Computed values

formula, symmetry, case, theory, result
Sr2TiRuO6, I4/m, on the lattice of Sr2HfRuO6, r2SCAN meta-GGA, mean NN distance 2.150 Å; average Ti-site bond length (6 nearest neighbors) 1.995 Å
BiBrGaIn, P63mc, on the lattice of InGaBiCl, PBE+D3(BJ), mean NN distance 2.733 Å; average Br-site bond length (3 nearest neighbors) 2.753 Å
monoclinic lanthanum orthoniobate, -, "+1% biaxial strain in the (010) plane, other dimensions held", GGA-PBEsol, mean NN distance 1.980 Å; d_min(Nb–first shell) 1.857 Å; maximum distance from Nb to its first-shell neighbors 1.928 Å
niobium diarsenide, C2/m, "+1% uniaxial strain along [100], other dimensions held", GGA-PBEsol, mean NN distance 2.609 Å; d_min(As–first shell) 2.472 Å; maximum distance from As to its first-shell neighbors 3.065 Å
AlGa2InSe6, R3, "+1.6% biaxial strain in the (0001) plane, other dimensions held", GGA-PBEsol, mean NN distance 2.570 Å; d_min(Se–first shell) 2.549 Å; maximum distance from Se to its first-shell neighbors 2.864 Å
CdMnS2, C2/m, "+3% biaxial strain in the (001) plane, other dimensions held", GGA-PBE, mean NN distance 2.692 Å; d_min(Cd–first shell) 2.804 Å; maximum distance from Cd to its first-shell neighbors 2.805 Å
Ba2CaHf3O9, Amm2, "+2.4% uniaxial strain along [100], other dimensions held", GGA-PBE, mean NN distance 2.213 Å; d_min(Ba–first shell) 2.885 Å; maximum distance from Ba to its first-shell neighbors 3.706 Å
Ruddlesden–Popper Li2Nb2O7Sr, I4/mmm, "+2% biaxial strain in the (001) plane, other dimensions held", GGA-PBEsol, mean NN distance 2.047 Å; d_min(Sr–first shell) 2.760 Å; maximum distance from Sr to its first-shell neighbors 2.848 Å